Simulation summary

We ran DFT-LDA on Ga$_2$AlN$_3$ (gallium aluminum nitride) (#186) (remark: doubtful: it includes the strain energy of another functional's geometry) and found that its configurational energy relative to the ordered P3m1 structure containing 17% unlike pairs is 0.023 meV atom⁻¹.
When Ga$_2$AlAs$_3$ (gallium aluminum arsenide) (#186) is calculated with PET-MAD-S 1.6 (machine-learned potential), the configurational energy relative to the ordered P3m1 structure containing 17% unlike pairs is 0.493 meV atom⁻¹.